Simulation summary

Q: What does PBE give for SnSi4C5 (R3m, #160)?
A: The a-axis length is 3.198 Å and the lattice constant c is 39.48 Å.